DFT results

The reaction P-O + H2 → P-H + H-O of one molecule with one P-O bond in phosphosilicate glass with one P to eight Si (modelled as Si32P4O74) (at one 1.55 Å bond picked for a low transition state, with the attacked P bonded to 4 O, and the leaving O to 1 P and 1 Si at an angle of 147° to the bond) was studied in r2SCAN on r2SCAN+rVV10 geometries (remark: barely checked against measurements; the glass is a bond-switching model; probably about 0.2 eV too low, to judge by coupled cluster on molecules; the highest of 2 saddles; the H passes by way of another atom; a higher saddle may lie on the way), where its transition-state energy (relative to the free gas and the empty glass) equals 2.16 eV and its activation barrier (from the molecule's lowest state beside the bond) equals 2.09 eV.
The reaction Hf(NEtMe)4 → C12H31HfN4* + H* (by C-H scission; Hf(NEtMe)4 = tetrakis(ethylmethylamido)hafnium) at a full inhibitor layer of butanethiol (bound by BuSH → C4H9S* + ½ H2; 5.7 per nm²), less one molecule per cell, on bare (0001) face of ruthenium (slab cell with a surface area of 1.57 nm²) was studied in r2SCAN+rVV10 (remark: not checked against measurements), where its transition-state energy (relative to the separated reactants) equals 1.12 eV, its activation barrier (from the adsorbed state) equals 1.86 eV, its shift of the transition-state energy by the inhibitor (inhibited less uninhibited surface, each at its best site) equals 4.58 eV and its reaction energy (from the separated reactants to the adsorbed products) equals 0.56 eV.
The reaction Si-O + H2O → Si-OH + H-O of one molecule with one Si-O bond in porous organosilicate glass (SiCOH) with a CH3:Si ratio of 2:3 (Si27C18O45H54 model) (for one representative 1.62 Å Si–O bond, attacked Si coordinated by 3 O and 1 C, leaving O by 2 Si, Si–O–Si angle 141°) was studied in PBE0-D3(BJ) on r2SCAN+rVV10 geometries (remark: barely checked against measurements; the glass is a bond-switching model; probably about 0.2 eV too low, to judge by coupled cluster on molecules), where its transition-state energy (relative to the free gas and the empty glass) equals 1.45 eV and its activation barrier (from the molecule's lowest state beside the bond) equals 1.79 eV.
The reaction N-H* + WCl5 → N-WCl4* + HCl at a full inhibitor layer of acetylacetone (enol) (bound by Hacac + NH2* → C5H7O2* + NH3; 3.4 per nm²), less one molecule per cell, on amorphous Si3N4 surface with 4.3 NH2 nm⁻² and 4.3 NH nm⁻² (slab cell with a surface area of 1.16 nm²) was studied in optB88-vdW//r2SCAN+rVV10 (remark: not checked against measurements; from a constrained structure, not a true saddle; its edge-sharing tetrahedra may be unusually reactive; one patch of a glass that a learned potential made; the slab has a lower form; the true top may be higher), where its transition-state energy (relative to the separated reactants) equals 0.14 eV, its activation barrier (from the adsorbed state) equals 2.02 eV and its shift of the transition-state energy by the inhibitor (inhibited less uninhibited surface, each at its best site) equals 1.62 eV.
The reaction [C5H7O2]* + Mo(MeCp)(CO)2(NO) → [C5H7O2]Mo(MeCp)(CO)(NO)* + CO (Mo(MeCp)(CO)2(NO) = dicarbonyl(methylcyclopentadienyl)(nitrosyl)molybdenum) at a full inhibitor layer of acetylacetone (enol) (bound by Hacac + OH* → C5H7O2* + H2O; 3.6 per nm²) on a-Al2O3 with an OH site density of 7.2 sites/nm² (slab cell with a surface area of 1.11 nm²) was studied in HSE06-D3(BJ)//r2SCAN+rVV10 (remark: not checked against measurements; an unconfirmed saddle; one patch of a glass that a learned potential made; the slab has a lower form), where its transition-state energy (relative to the separated reactants) equals 1.22 eV and its activation barrier (from the adsorbed state) equals 1.88 eV.
The reaction HfCl4 → HfCl3* + Cl* at a full inhibitor layer of trimethylamine (bound by NMe3 → C3H8N* + ½ H2; 3.4 per nm²) on bare (110) face of tungsten (slab cell with a surface area of 1.48 nm²) was studied in r2SCAN+rVV10 (remark: not checked against measurements; the inhibitors move aside, over an unknown barrier; the top may be a constrained point on the way into the layer), where its transition-state energy (relative to the separated reactants) equals -0.30 eV and its shift of the transition-state energy by the inhibitor (inhibited less uninhibited surface, each at its best site) equals 2.72 eV.
The reaction OH* + MeSH → SMe* + H2O (MeSH = methanethiol) on a-SiO2 with an OH site density of 4.1 sites/nm² (slab cell with a surface area of 1.45 nm²) was studied in rev-vdW-DF2//r2SCAN+rVV10 (remark: r2SCAN+rVV10 missed its lab check on barriers; one patch of a glass that a learned potential made; the reference surface relaxed to a lower form; the slab has a lower form), where its transition-state energy (relative to the separated reactants) equals 1.04 eV.
The reaction In-O + H2O → In-OH + H-O of one molecule with one In-O bond in amorphous InGaZnO4 (at one 2.13 Å bond picked for a low transition state, with the attacked In bonded to 5 O, and the leaving O to 1 Ga and 2 In at angles of 94° and 120° to the bond) was studied in PBE0-D3(BJ) on r2SCAN+rVV10 geometries (remark: barely checked against measurements; a learned potential made the glass; probably about 0.2 eV too low, to judge by coupled cluster on molecules; the search is unsure in glasses with a metal; the attacked bond doesn't fully break), where its transition-state energy (relative to the free gas and the empty glass) equals 0.08 eV.
The reaction [C2H5O]* + Hf(NMe2)4 → NMe2* + [C2H5O]Hf(NMe2)3 (Hf(NMe2)4 = tetrakis(dimethylamido)hafnium) at a full inhibitor layer of ethanol (bound by EtOH + OH* → C2H5O* + H2O; 3.4 per nm²) on a-MoO3 surface (4.1 OH nm⁻²) representing the native oxide of molybdenum (slab cell with a surface area of 1.46 nm²) was studied in rev-vdW-DF2//r2SCAN+rVV10 (remark: not checked against measurements; from a constrained structure, not a true saddle; one patch of a glass that a learned potential made), where its transition-state energy (relative to the separated reactants) equals -1.27 eV and its activation barrier (from the adsorbed state) equals 0.05 eV.
Within rev-vdW-DF2 on r2SCAN+rVV10 geometries, the reaction B-N + HF → B-F + H-N of one molecule with one B-N bond in SiBCN (amorphous, 8 at% H, model formula Si28B24N54C8H10) (average of 3 typical bonds) (remark: barely checked against measurements; the glass is a bond-switching model; this glass's gap and easiest reactions may be those of defects; probably about 0.2 eV too low, to judge by coupled cluster on molecules; many such bonds gave no path; at some sites the attacked bond doesn't fully break; at some sites a higher saddle may lie on the way) is found to have a transition-state energy (relative to the free gas and the empty glass) of 0.78 eV and an activation barrier (from the molecule's lowest state beside the bond) of 0.65 eV.
Within optB88-vdW//r2SCAN+rVV10, the reaction MoCl5 → MoCl4* + Cl* at a full inhibitor layer of aniline (bound by aniline + OH* → C6H6N* + H2O; 3.9 per nm²), less one molecule per cell, on a-Ta2O5 with an OH site density of 4.7 sites/nm² (slab cell with a surface area of 1.27 nm²) (remark: not checked against measurements; an unconfirmed saddle; one patch of a glass that a learned potential made; the slab has a lower form) is found to have a transition-state energy (relative to the separated reactants) of -0.40 eV.
The reaction [C4H9N]H* + HfCp(NMe2)3 → [C4H9N]Hf(C5H5)(NMe2)2* + HNMe2 (HfCp(NMe2)3 = (cyclopentadienyl)tris(dimethylamido)hafnium) at a full inhibitor layer of butylamine (bound by BuNH2 + OH* → C4H10N* + H2O; 4.2 per nm²) on a-HfO2 with an OH site density of 6.7 sites/nm² (slab cell with a surface area of 1.19 nm²) was studied in r2SCAN+rVV10 (remark: not checked against measurements; a higher saddle may lie on the way; one patch of a glass that a learned potential made), where its transition-state energy (relative to the separated reactants) equals 2.17 eV and its activation barrier (from the adsorbed state) equals 3.02 eV.
Within rev-vdW-DF2//r2SCAN+rVV10, the reaction C6H17N2Si* + H2O → SiMe2(NMe2)2 + OH* at a full inhibitor layer of bis(dimethylamino)dimethylsilane (bound by SiMe2(NMe2)2 → SiC6H17N2* + ½ H2; 2.0 per nm²) on bare (110) face of molybdenum (slab cell with a surface area of 1.54 nm²) (remark: r2SCAN+rVV10 missed its lab check on layers' densities and losses) is found to have a transition-state energy (relative to the separated reactants) of 0.36 eV.
The reaction Hf(NMe2)4 → C8H23HfN4* + H* (by C-H scission; Hf(NMe2)4 = tetrakis(dimethylamido)hafnium) at a full inhibitor layer of 1-hexyne (bound by BuCCH → C6H9* + ½ H2; 6.1 per nm²) on bare (111) face of copper (slab cell with a surface area of 1.48 nm²) was studied in optB88-vdW//r2SCAN+rVV10 (remark: not checked against measurements; a surface atom is drawn up, over an unknown barrier; from a constrained structure, not a true saddle), where its transition-state energy (relative to the separated reactants) equals 4.02 eV and its activation barrier (from the adsorbed state) equals 4.66 eV.
Within rev-vdW-DF2 on r2SCAN+rVV10 geometries, the reaction Ti-O + HF → Ti-F + H-O of one molecule with one Ti-O bond in TiO2 (amorphous) (single reaction site picked for a low TS: breaking bond 1.88 Å, first shell of attacked Ti 6 O, first shell of leaving O 3 Ti, angles to the bond at leaving atom 94° and 131°) (remark: barely checked against measurements; a learned potential made the glass; probably about 0.2 eV too low, to judge by coupled cluster on molecules; the search is unsure in glasses with a metal; the attacked bond doesn't fully break; a higher saddle may lie on the way) is found to have a transition-state energy (relative to the free gas and the empty glass) of 0.01 eV and an activation barrier (from the molecule's lowest state beside the bond) of 0.27 eV.
The reaction Si-O + HCl → Si-Cl + H-O of one molecule with one Si-O bond in non-crystalline silicon oxycarbide containing 9 atom % C but no H (simulation cell Si42C10O64) (scission of one 1.65 Å bond chosen for its low-lying transition state, with 3 O and 1 C around the attacked silicon and 2 Si subtending 92° at the leaving oxygen) was studied in r2SCAN+rVV10 (remark: barely checked against measurements; the glass is a bond-switching model; probably about 0.2 eV too low, to judge by coupled cluster on molecules; the highest of 2 saddles), where its transition-state energy (relative to the free gas and the empty glass) equals 0.11 eV and its activation barrier (from the molecule's lowest state beside the bond) equals 0.66 eV.